Simulation summary

gaseous Ta(SiMe3)F4, name: tetrafluoro(trimethylsilyl)tantalum by B2GP-PLYP-D3(BJ)//ωB97X-D3(BJ) (remark: not checked against measurements) -> first vertical ionization energy 9.53 eV, adiabatic IE with rearrangement upon ionization 7.65 eV, vertical first electron affinity 0.44 eV, adiabatic EA 1.15 eV, first VDE of the corresponding monoanion 1.93 eV
amorphous InGaZnO4 (cooled at 3 K/ps), O atom (bonded to 2 Ga and 1 Zn at 1.83 to 1.90 Å), defect-free, quenched sample 5 by r²SCAN (remark: such values missed their lab check; a learned potential made the glass) -> ¹⁷O quadrupole coupling constant (C_Q) 4.93 MHz, asymmetry parameter η of the electric field gradient tensor 0.77
reaction SiF* → F* + Si* on Si-terminated CoSi2(111) by harmonic transition-state theory on r²SCAN+rVV10//rev-vdW-DF2 (remark: the same calculation in rev-vdW-DF2 missed its lab check on barriers; the saddle has no imaginary mode on a rigid slab) -> log10 of the forward rate constant in s⁻¹ at 200 °C -0.6, log10 of the forward rate constant in s⁻¹ at 300 °C 1.8, log10 of the forward rate constant in s⁻¹ at 400 °C 3.5, log10(k_rev/s⁻¹) at 300 °C, per site at unit coverages 6.1
gaseous TiCpF, name: (cyclopentadienyl)fluorotitanium by ωB97M-V//ωB97X-D3(BJ) (remark: not checked against measurements; a ground state's spin is unsure) -> adiabatic EA 0.28 eV, first VDE of the corresponding monoanion 0.28 eV
RuAl (ruthenium aluminide) (space group Pm-3m, cubic), P_i migration by PBEsol on rescaled r²SCAN geometries (remark: not checked against measurements) -> migration barrier for 3D diffusion without ZPE correction 0.32 eV, ZPE-corrected 3D migration barrier (ZPE from r2SCAN) 0.29 eV
gaseous Zr(vinyl)4, name: tetravinylzirconium by binary-encounter-Bethe (BEB) theory on Hartree-Fock orbitals with an ωB97M-V threshold (remark: not checked against measurements; Hartree-Fock's electronic state may differ from DFT's) -> total electron-impact ionization cross section Q_ion(70 eV) 24.5 Å², total electron-impact ionization cross section Q_ion(100 eV) 23.6 Å², total electron-impact ionization cross section Q_ion(200 eV) 18.4 Å², total electron-impact ionization cross section Q_ion(500 eV) 10.7 Å², total electron-impact ionization cross section Q_ion(1000 eV) 6.45 Å²
reaction Al(EtCp)(CH3)2* → Al(CH3)2* + (EtCp)* on Al/Ni-terminated NiAl(110) by rev-vdW-DF2 (remark: this method missed its lab check; no saddle was found on the path) -> barrier along the proposed path, relative to the adsorbed reactant 0.00 eV, barrier along the proposed path, relative to the gas-phase reactant -1.24 eV
shorted BaTiO3 FeCAP (P4mm phase, (001) orientation) with SrO-terminated SrRuO3(001) on both sides, 17 cation planes thick, ending in TiO2, cubic perovskite SrRuO3 strained to fit the film, abrupt single-domain model, with Zr in place of all the outermost cations at its top interface, polarized away from the top interface, planes counted from the interface that the polarization points away from by r²SCAN+rVV10 (remark: not checked against measurements) -> layer-projected DOS at the Fermi energy, cation layer 7 2e-06 per eV per cation, layer-projected DOS at the Fermi energy, cation layer 8 3.4e-08 per eV per cation, layer-projected DOS at the Fermi energy, cation layer 9 2.3e-06 per eV per cation, layer-projected DOS at the Fermi energy, cation layer 10 1.3e-07 per eV per cation, layer-projected DOS at the Fermi energy, cation layer 11 2.3e-05 per eV per cation, layer-projected DOS at the Fermi energy, cation layer 12 1.9e-06 per eV per cation
a (110) superlattice of rutile TiO2 and GeO2, 3 and 1 cation planes in turn, stress-free, space group Pmmm, the ideal rutile cell's axes a ≤ b by GGA-PBEsol (remark: not checked against measurements) -> unit-cell dimension a 4.560 Å, lattice constant b 4.560 Å, lattice parameter c 2.921 Å, formula unit volume Vfu 30.37 Å3
atomic Cl adsorbed on Si0.5Ge0.5(100)-(2×1), with one Cl on each dimer atom, surface coverage 0.82 /nm² by r²SCAN+rVV10 (remark: distant slab atoms move, so it may depend on the cell's size; one random arrangement of the alloy; a bond of the surface opens) -> energy cost of deforming the surface to its adsorbed geometry 1.91 eV, interaction energy of the strained adsorbate and surface in the distortion/interaction analysis -3.82 eV, change in nonlocal dispersion energy on adsorption -0.20 eV, ΔZPE of adsorption 0.04 eV, highest harmonic ν̃ of the adsorbate 533 1/cm
polar orthorhombic (Pca21) HfO2 with Y on 12.5% of the cation sites, Ce on 6.25% of the cation sites and compensating vacancies on 3.12% of the O sites, stress-free, one quasi-random Hf26Y4Ce2O62 cell, single domain, axis 1 the long one and 3 along the polarization as counted from fluorite by LDA (remark: not checked against measurements; the polar phase is strongly distorted) -> 33 component of the piezoelectric strain tensor d -1.2 pm/V, 31 component of the piezoelectric strain tensor d 1.1 pm/V, 32 component of the piezoelectric strain tensor d -2.0 pm/V, 15 component of the piezoelectric strain tensor d 5.6 pm/V, 24 component of the piezoelectric strain tensor d 6.6 pm/V, d33,f (clamped film, along c) -1.58 pm/V
the aqueous cleavage of the Si-N bond of Si(NH2)3-N(SiH3)2 (a cluster model of silicon nitride) by OH⁻ with N(CH3)4⁺, 3 further explicit waters, etchant at 1 mol/L, its parts already together, associative path by LC-ωPBE-D3(BJ)/SMD//B3LYP-D4 (remark: this method missed its lab check; ωB97M-V's Si-N barriers are far below those from measured etch rates) -> ΔG‡ at 25 °C (maximum rise in G from the reactants or any prior minimum) 64.5 kJ mol⁻¹, per-bond log10 TST rate (rate in s⁻¹) for 1 M preassociated etchant at T = 25 °C 1.5
Si(100)-2×1:H, with a single H on every dimer atom, (cyclopentadienyl)tris(dimethylamido)hafnium adsorbed, 1.18 nm² periodic slab model by HSE06-D3(BJ)//r²SCAN+rVV10 (remark: not checked against measurements) -> molecular E_ads, negative for exothermic adsorption -0.81 eV
Pt3Ca5 (space group I4/mcm, tetragonal), after r2SCAN structural relaxation by LAK -> ballistic conductance per unit area across the (001) plane 0.261 ×10¹⁵ S/m², ballistic conductance per unit area across the (100) plane 0.201 ×10¹⁵ S/m², ballistic conductance per unit area across the (110) plane 0.200 ×10¹⁵ S/m², ballistic conductance per unit area across the (101) plane 0.244 ×10¹⁵ S/m², ballistic conductance per unit area across the (111) plane 0.233 ×10¹⁵ S/m²
a Si dangling bond (backed by one Ge, one O and one Si) near the interface of HfO2/SiO2 on Si0.75Ge0.25(001) strained to Si, 0.6 Å into the Si0.75Ge0.25 from interface 1, the upper (001) face of Si0.75Ge0.25 against SiO2, total charge -1, reaction: Si-H → H in one of that atom's back bonds by r²SCAN (remark: one path at one site in one model; a carrier stays in the bands, so the reacting atoms have another charge; the same calculation in HSE06 missed its lab check) -> barrier for the forward reaction 2.15 eV
benzaldehyde adsorbed on amorphous SiO2 with 2.1 OSiMe3 and 2.1 OH per nm², molecularly adsorbed at 0.69 per nm² by r²SCAN+rVV10 (remark: one small patch, and a learned potential made the glass; the surface is metastable, as it has a lower form; at best metastable, as a reacted form is lower in r2SCAN+rVV10) -> adsorbate net charge from Bader analysis 0.03 e, vacuum level shift upon adsorption -0.41 eV
the reaction Cu(CH3C(O)CHC(CH2)O)* → Cu* + CH3C(O)CHC(CH2)O* on Al-terminated θ-CuAl2(001) by harmonic transition-state theory on RPBE//rev-vdW-DF2 (remark: the surface itself rearranges) -> log10(k_rev/s⁻¹) at 300 °C, per site at unit coverages 8.0
4H-silicon carbide, C–H complex (C_Si–H_i), 4H polytype, charge 0, spin 1/2, on the hexagonal site of Si, about Cs symmetry, nucleus: C with 3 C at 1.57 Å and 1 H at 1.65 Å, part of the defect and with the most spin by r²SCAN on HSE06 geometries (remark: in a test radical the isotropic part was over 25% off the all-electron value) -> A_iso(¹³C) 153 MHz, ¹³C anisotropic hyperfine parameter b (A∥ = a + 2b) 64.7 MHz
La2Si2O7 (amorphous), reaction La-O + H2O → La-OH + H-O of one molecule with one La-O bond, attack at La in 8-fold O coordination, breaking a typical 2.64 Å bond to O, which has 1 Si and 3 La nearest neighbors and bond angles of 94°, 98° and 113° with that bond by PBE0-D3(BJ) on r²SCAN+rVV10 geometries (remark: a learned potential made the glass; the attacked bond doesn't fully break) -> theoretical Γ-point band gap of the product supercell 6.90 eV
non-crystalline In–Ga–Zn oxide with [In]:[Ga]:[Zn] = 2:3:1, O atom (neighbours Ga at 2.05 Å (which has 5 O), In at 2.14 Å (5 O), In at 2.16 Å (6 O), In at 2.25 Å (4 O); 5.12 Å from the defect) at an O vacancy holding one H (charge 0; as H on metal; the missing O was bonded to 1 In and 2 Ga; nearest metals In at 2.0 Å, Zn at 2.2 Å, In at 3.1 Å, Ga at 3.2 Å and Ga at 3.2 Å) by LAK on r²SCAN geometries (remark: not checked against measurements; a learned potential made the glass; this form is never the stable one in HSE06) -> isotropic hyperfine interaction constant of the ¹⁷O nucleus -68.7 MHz, principal ¹⁷O hyperfine coupling constant of smallest magnitude -57.0 MHz, ¹⁷O HFC tensor principal value of intermediate magnitude -57.2 MHz, oxygen-17 principal hyperfine parameter A of largest magnitude -91.9 MHz
gas-phase reaction CoF2 + SiH4 → CoHF + SiH3F by CCSD(T)//PBE0-D3(BJ) (remark: not checked against measurements; the program warned about an electronic state) -> heat of reaction at 298 K (ΔH, negative if exothermic) -36.2 kJ mol⁻¹
an isolated pair of neutral Mn and Hf atoms, lowest electronic state found, relative to the separate atoms by scalar-relativistic Hartree-Fock (remark: not checked against measurements; lacks spin-orbit coupling, which matters here) -> interaction energy at a separation of 1 Å 128.1 eV, interaction energy at a separation of 1.1 Å 79.47 eV, interaction energy at a separation of 1.2 Å 50.80 eV, interaction energy at a separation of 1.3 Å 33.72 eV, interaction energy at a separation of 1.4 Å 23.09 eV, interaction energy at a separation of 1.5 Å 16.14 eV
PdAl (space group P213), (110) surface, outer planes as cut: Al/AlPd/Pd/Pd at depths of 0.0/0.7/1.4/1.7 Å by r²SCAN+rVV10//rev-vdW-DF2 (remark: not checked against measurements) -> vacuum work function 4.66 eV
Si-terminated fluorite CoSi2(111) / C11b WSi2(110) junction, bottom → top, 4:3 surface cells, ε_max = 2.3%, close-packed rows ∥ by r²SCAN + Landauer transport (remark: this method missed its lab check on sharp joins of pure metals; an idealized interface; sensitive to the cell, as the crystal has few channels) -> resistance-area product 12.9 fΩ m², average electron reflection probability R from the lower CoSi2 side 92.8 %, mean R for electrons entering the interface from the upper WSi2 57.2 %, Landauer G/A 0.05830 ×10¹⁵ S/m²
I in place of one Si atom in the top plane of the Si-terminated IrSi(011) surface, axes b < a < c by RPBE on rescaled rev-vdW-DF2 geometries (remark: the same calculation in rev-vdW-DF2 missed its lab check on pure metals) -> E_sub (I from HI(g) − ½H2(g), Si to Si(s)) 0.68 eV
gas-phase dissociative ionization e⁻ + Ta(NEt2)2 → Ta(NEt2)⁺ (rearranged) + NEt2 + 2 e⁻ by r²SCAN-D4//ωB97X-D3(BJ) (remark: not checked against measurements; a ground state's spin is unsure) -> thermodynamic threshold (T = 0 K) 9.99 eV
La_Zr + V_O complex at the (010)-plane 180° domain wall in Pca2₁ orthorhombic ZrO2, tetragonal mode preserved across the wall, polar layers in registry, charge state +1, defect pair at (0, 0, 0) and (-0.25, -0.25, -0.25) in the nonpolar parent cell, 3-fold coordinated O site, one pair per 54 Å² of wall, wall motion with O remaining inside its cation tetrahedron by r²SCAN+rVV10 (remark: not checked against measurements) -> pristine-wall migration barrier for the same area of wall 0.096 eV
gaseous Ru(CO)2(N2), name: dicarbonyl(dinitrogen)ruthenium by ωB97X-D3(BJ) -> zero-point vibrational energy (ZPVE) 0.671 eV, smallest harmonic wavenumber 43 1/cm, largest harmonic wavenumber 2435 1/cm
a-Ga-Zn-O (cation ratio Ga:Zn = 5:1), O atom (bonded to 2 Ga; 3.14 Å from the defect) at an O vacancy (charge 0; the missing O was bonded to 3 Ga; nearest metals Ga at 1.5 Å, Ga at 1.6 Å, Ga at 2.2 Å, Ga at 3.4 Å and Ga at 3.7 Å) by r²SCAN (remark: such values missed their lab check; a learned potential made the glass; the sign means little, as η is near 1) -> ¹⁷O quadrupole coupling constant (C_Q) -5.19 MHz, asymmetry parameter η of the electric field gradient tensor 0.90
GaAs (gallium(III) arsenide) (space group F-43m, cubic), C_As at the As core of the perfect 60° dislocation, Burgers vector 1/2⟨110⟩, line along ⟨110⟩, glide plane (111), core structure: glide set, with a 5/7 ring and a single period, one defect per 16.0 Å of line by HSE06 on r²SCAN geometries (remark: the same calculation in r2SCAN missed its lab check in Si; includes the potential of a charged line, which depends on the cell) -> segregation energy to the dislocation with EF at VBM + 0.17 eV, sign chosen so that positive means attraction 1.50 eV, segregation energy to the dislocation with EF at VBM + 1.08 eV, sign chosen so that positive means attraction 0.58 eV
the reaction Mo(CO)2(NO)* → Mo(CO)2* + NO* on Mo(321) by harmonic transition-state theory on r²SCAN+rVV10//rev-vdW-DF2 (remark: the same calculation in rev-vdW-DF2 missed its lab check on barriers; the saddle has no imaginary mode on a rigid slab) -> log10 of the forward rate constant in s⁻¹ at 200 °C 5.3, log10 of the forward rate constant in s⁻¹ at 300 °C 6.6, log10 of the forward rate constant in s⁻¹ at 400 °C 7.6, log10(k_rev/s⁻¹) at 300 °C, per site at unit coverages 6.9
fluorinated α-Al2O3(0001), with 10.2 F per nm², reaction Al* + 3 F* + 2 CO(g) → Al vacancy + AlF3(CO)2(g) at a top Al atom (originally bonded to 3 F and 3 O), in a rebuilt form of the surface, 1.37 nm² cell by ωB97M-V//r²SCAN+rVV10 (remark: not checked against measurements; the starting site has a lower form; the surface has many rebuilt forms, and lower ones may exist) -> overall energy of reaction per atom etched 3.61 eV